Within HSE06 on r2SCAN geometries, an In atom (neighbours O at 2.03, 2.04, 2.14, 2.26 and 2.33 Å; nearest metal Zn at 2.93 Å; 2.46 Å from the defect) at an O vacancy holding one H (charge 0; as H on metal; the missing O was bonded to 3 In and 1 Zn; nearest metals Zn at 1.9 Å, In at 2.5 Å, Zn at 2.6 Å, In at 2.6 Å and In at 2.8 Å) in amorphous In-Ga-Zn-O (In:Ga:Zn = 5:1:6) (remark: a learned potential made the glass; the structure isn't a minimum in HSE06; it may ionize in a larger cell; this form is never the stable one in HSE06) is found to have a spin-up minus spin-down s-electron count in the atomic PAW sphere of 0.008 electrons, an atomic p spin population (PAW sphere) of 0.004 electrons and a nd↑ − nd↓ in the atom's PAW sphere of 0.000 electrons.

C_i in m-HfO2 (charge +2, atom: O with 1 C at 1.32 Å and 3 Hf at 2.25 to 2.49 Å, 1.3 Å from the defect) was studied in r2SCAN ΔSCF (remark: such values missed their lab check), where its ΔEB(O 1s) relative to the same site in the perfect lattice equals 3.59 eV, its O 1s core-level binding energy shift relative to the average over O sites in the perfect crystal equals 3.34 eV, its initial-state component of the oxygen 1s XPS chemical shift, referenced to the same crystallographic site in the defect-free host equals 3.22 eV and its core-hole screening component of the oxygen 1s XPS chemical shift vs. the same crystallographic site in the defect-free crystal equals 0.37 eV.

Within HSE06 + Boltzmann transport with a constant mean free path, BaPtSb (space group P-6m2) (r2SCAN-relaxed structure) (remark: not checked against measurements; without dispersion, so weakly bound layers or chains may lie too far apart) is found to have a transverse orbital magnetoresistance Δρ/ρ at Bλ = 100 T nm (averaged over three axes) of 0.14 %, a transverse orbital magnetoresistance Δρ/ρ at Bλ = 1000 T nm (averaged over three axes) of 9.5 %, an orbital LMR at B × MFP = 100 T nm (mean of three axes) of 0.052 % and an orbital LMR at B × MFP = 1000 T nm (mean of three axes) of 1.6 %.

The reaction O-H* + O-Hf(NEtMe)3* → (O)2Hf(NEtMe)2* + HNEtMe (later ligand exchange; following O-H* + Hf(NEtMe)4 → O-Hf(NEtMe)3* + HNEtMe; the grafted Hf is bonded to one O of the surface) on Si(100)-(2×1), with one OH and one H on each dimer, and every OH on the same side of the row (1.18 nm² cell) was studied in RPBE//r2SCAN+rVV10 (remark: not checked against measurements), where its E_rxn to the isolated products, best site sampled equals -0.95 eV.

the gas-phase reaction GeMe2Cl2 → GeMeCl2 + Me was studied in PBE0-D3(BJ), where its enthalpy of bond dissociation at 298 K equals 322.1 kJ/mol and its ΔS of reaction at T = 298 K and p = 1 bar equals 168 J/(mol K).

Within DLPNO-CCSD(T)/CBS//B3LYP-D4 plus ωB97M-V/SMD solvation with no outer waters and a literature proton hydration energy, the aqueous equilibrium [Ir(OH)2(H2O)4]⁺ ⇌ [Ir(OH)3(H2O)3] + H⁺ (remark: the same calculation in ωB97M-V/SMD missed its lab check; the method's mean absolute error on like measurements is 4.4 log units) is found to have a pK_a at 25 °C of 6.3.

A Ga atom (bonded to 3 O; to 4 O without the defect; 2.76 Å from the defect) at an O vacancy (charge +2; the missing O was bonded to 2 Ga and 1 Zn; nearest metals Ga at 2.3 Å, Ga at 2.8 Å, Zn at 3.4 Å and In at 4.0 Å) in amorphous InGaZnO4 with a low mass density of 5.24 g cm⁻³ was studied in HSE06 on r2SCAN geometries (remark: such values missed their lab check; a learned potential made the glass), where its nuclear quadrupole coupling constant C_Q of ⁷¹Ga equals 63.2 MHz.

CCHCHCCCHO(ads) → CCHCHCCCO(ads) + H(ads) on the Mo(111) surface was studied in r2SCAN+rVV10//rev-vdW-DF2 (remark: the same calculation in rev-vdW-DF2 missed its lab check), where its activation barrier relative to the adsorbed reactant equals 0.60 eV.

Within ωB97M-V without VV10//ωB97X-D3(BJ), gaseous TiCl2Br (name: bromodichlorotitanium) (remark: not checked against measurements) is found to have a mean static electronic polarizability volume α′ of 12.6 Å^3.

Within r2SCAN, near-interface oxygen vacancy in a-Al2O3/a-InGaZnO4 (depth in a-InGaZnO4 = 2.4 Å, relative to interface 1) (remark: one site in one model; one charge is only metastable; the glass itself may hold the carrier; a nearby site is lower; a lower state of another sort isn't counted; a lower structure may be missing; the same calculation in HSE06 missed its lab check) is found to have an ε(+2/+1) − E_VBM, a-InGaZnO4 of 2.03 eV and an ε(+2/0) − E_VBM, a-InGaZnO4 of 1.74 eV.

[TiO(C2O4)(OH)2]²⁻(aq) + C2H2O4(aq) ⇌ [Ti(C2O4)2(OH)2]²⁻(aq) + H2O (ligand, in any protonation state: oxalate) was studied in PBE0-D3(BJ)/SMD//B3LYP-D4 with no outer waters (remark: not checked against measurements, and ωB97M-V/SMD's mean absolute error on binding constants is 8.1 log units), where its logarithm of the equilibrium constant (log_10 K) at 25 °C equals 17.7.

The reaction O(surface) + F2(g) → 2 F(surface) + 1/2 O2(g) on initially bare MgO(100), after replacing 0.7 O per nm² by 2 F each (1.41 nm² cell) was studied in rev-vdW-DF2//r2SCAN+rVV10 (remark: not checked against measurements), where its avg. reaction energy, zero to current coverage equals -4.32 eV.

The reaction HfCp(NMe2)3 → Hf(C5H5)(NMe2)2* + NMe2* (opening one of the surface's Si-O bonds; HfCp(NMe2)3 = (cyclopentadienyl)tris(dimethylamido)hafnium) on amorphous SiO2 with 4.1 Si-CH3 per nm² (1.45 nm² cell, gas at 10 Pa) was studied in transition-state theory on HSE06-D3(BJ)//r2SCAN+rVV10 (remark: r2SCAN+rVV10 missed its lab check on sticking probabilities; an unconfirmed saddle; may include the release of crowding strain; one patch of a glass that a learned potential made; the product can fall back, so it assumes a further step that takes 1 s; the slab may have a lower form; with estimated vibrations), where its log₁₀ of the net reaction rate per surface site (s⁻¹) at 150 °C, side reactions ignored equals -11.1, its log₁₀ of the net reaction rate per surface site (s⁻¹) at 250 °C, side reactions ignored equals -12.1, its log₁₀ of the net reaction rate per surface site (s⁻¹) at 350 °C, side reactions ignored equals -12.7 and its log₁₀ of the net reaction rate per surface site (s⁻¹) at 450 °C, side reactions ignored equals -13.1.

Within RPBE//r2SCAN+rVV10, the etch step (*N)2(*NH)Si(CH3) + HF(g) → (*N)2SiF(CH3)···*NH2 (HF adding across the Si-N back bond (to *NH)) on (0001) face of beta-Si3N4 carrying 6.0 NH2 and 6.0 NH groups per square nanometer (in-plane cell area of 1.50 nm²) (remark: not checked against measurements) is found to have a pre-reaction adsorption energy (negative = favorable) of -0.44 eV, a reaction energy ΔEr (product relative to isolated reactants) of 1.07 eV and a net energy change from non-interacting reactants to product at the preferred site among those tested of 1.03 eV.

Within r2SCAN-D4//ωB97X-D3(BJ), dissociative electron capture by gaseous IrFCl3 to give IrFCl2 + Cl⁻ (remark: not checked against measurements) is found to have a thermodynamic threshold (T = 0 K) of -0.72 eV.

Within CCSD(T)//ωB97X-D3(BJ), SiF3⁻ formation from (SiF3)2O by gas-phase DEA with loss of neutral SiF3O (parent molecule: hexafluorodisiloxane) (remark: not checked against measurements) is found to have a thermodynamic threshold (T = 0 K) of 4.15 eV.

the aqueous oxidation of the Si-H bond of Si(OSiH3)3-H (a cluster model of silicon's native oxide) by peracetic acid with HF (microsolvated by 3 additional waters, 1 M etchant with its components preassociated, oxidation via a stepwise route) was studied in PBE0-D3(BJ)/SMD//B3LYP-D4 (remark: this method missed its lab check), where its free energy of the pre-reaction complex with respect to the isolated reactants at 25 °C equals 30.7 kJ/mol, its Gibbs free energy change for forming the intermediate adduct from the separated reactants at 25 °C equals 71.1 kJ/mol, its Gibbs energy of the second transition state relative to the separated reactants (H-O forms, Si-H breaks, O-O breaks and 2 H transfers, 25 °C) equals 96.1 kJ/mol and its relative Gibbs energy of the post-reaction complex (25 °C, separated reactants as zero) equals -428.5 kJ/mol.

Within HSE06 (partly with r2SCAN force constants) + T-matrix and Boltzmann transport, Ru_Si in 4H-SiC (space group P6_3mc) (4H polytype, Si(h) site, q = 0, defect concentration 1×10²⁰ cm⁻³) (remark: the same calculation in r2SCAN missed its lab check; from a small supercell, whose images affect the defect strongly) is found to have a ⟨τph-def⁻¹⟩ at 2 THz (mass difference only) of 0.59 ns⁻¹, a ⟨τph-def⁻¹⟩ at 3 THz (mass difference only) of 4.2 ns⁻¹, a ⟨τph-def⁻¹⟩ at 4 THz (mass difference only) of 24 ns⁻¹, a ⟨τph-def⁻¹⟩ at 6 THz (mass difference only) of 350 ns⁻¹, a ⟨τph-def⁻¹⟩ at 8 THz (mass difference only) of 89 ns⁻¹ and a ⟨τph-def⁻¹⟩ at 12 THz (mass difference only) of 63 ns⁻¹.

the gas-phase dissociation nBuNH2 → CH3CH2CH2CH2NH + H (parent molecule: butylamine) was studied in B2GP-PLYP-D3(BJ)//ωB97X-D3(BJ) (remark: not checked against measurements), where its 0 K bond dissociation energy equals 4.12 eV.

an isolated system of one neutral lanthanum atom and one neutral tungsten atom (lanthanum projectile, tungsten target at rest, energies in the laboratory system, classical scattering by the repulsive branch of the lowest state identified) was studied in scalar-relativistic r2SCAN (remark: not checked against measurements), where its nuclear contribution to the stopping cross section at 176 eV equals 472 eV Å², its nuclear contribution to the stopping cross section at 527 eV equals 952 eV Å², its nuclear contribution to the stopping cross section at 1756 eV equals 1860 eV Å² and its nuclear contribution to the stopping cross section at 5267 eV equals 3170 eV Å².

Within a mean-field microkinetic model on r2SCAN+rVV10//rev-vdW-DF2 (worse than guessing on published processes), thermal ALD, film: Mo3Si, starting surface: Mo3Si(110), Si-terminated, pulse sequence: MoF5, SiH4, H2 (doses: 10 Pa for 2 s then 100 Pa for 10 s then 100 Pa for 10 s, with 5 s purges) (remark: this model missed its lab check; growth from the precursor alone may be false; some by-products' volatility is assumed; saturation is unsure, as dense layers rebuild the surface; self-limited growth, off the film's composition; the amount may depend on the film's assumed reach; the outcome rests on a by-product's vapour pressure, which is very unsure) is found to have a net Mo loading per cycle at T = 200 °C of 17 atoms/nm² and a net Si loading per cycle at T = 200 °C of 34 atoms/nm².

Within ωB97M-V/C-PCM//B3LYP-D4 with no outer waters, the aqueous equilibrium [In(H2O)6]³⁺ + C6H5N3 ⇌ [In(C6H5N3)(H2O)5]³⁺ + H2O (ligand, in any protonation state: benzotriazole) (remark: the same calculation in ωB97M-V/SMD missed its lab check) is found to have a log10 of the association constant at 25 °C of 2.0.

Within r2SCAN-D4//ωB97X-D3(BJ), the gas-phase silylation Ir(MeCp)(cod) + SiH4 → Ir(SiH3)(cod) + MeCpH (MeCpH: 1-methylcyclopentadiene, cod: 1,5-cyclooctadiene) (remark: not checked against measurements) is found to have a TS enthalpy at 298 K relative to separated reactants (singlet pathway, step 1 of 2) of 88.2 kJ/mol.

the gas-phase silylation Rh(acac)(cod) + SiH4 → Rh(SiH3)(cod) + Hacac (Hacac: acetylacetone (enol), acac: acetylacetonate, cod: 1,5-cyclooctadiene) was studied in transition-state theory with Eckart tunneling on PBE0-D3(BJ)//ωB97X-D3(BJ) (remark: not checked against measurements), where its log10 k_HPL at 100 °C (k in cm³/molecule/s) equals -25.7, its log10 k_HPL at 200 °C (k in cm³/molecule/s) equals -22.9, its log10 k_HPL at 300 °C (k in cm³/molecule/s) equals -21.0 and its log10 k_HPL at 400 °C (k in cm³/molecule/s) equals -19.7.